Simulation summary

When the (010) surface of MoInO4 [Cmmm] (10.2 Å film) is calculated with PBEsol (remark: doubtful: the cell isn't fully relaxed), the work function φ is 4.6 eV.